Calculated properties

a-InGaZnO₄ cooled at a rate of 3 × 10¹² K/s, O atom (bonded to 2 In and 1 Ga; 3.51 Å from the defect) at interstitial H (charge -1; as H on metal; nearest metals Zn at 1.8 Å, In at 1.9 Å, Zn at 2.5 Å, In at 3.4 Å and Zn at 3.5 Å) by r2SCAN (remark: such values missed their lab check; a learned potential made the glass; usually not the lowest form at this charge; includes a lasting rearrangement of the glass) -> ¹⁷O quadrupole coupling C_Q (eQV_zz/h) 5.64 MHz, asymmetry η_Q of the quadrupole coupling tensor 0.17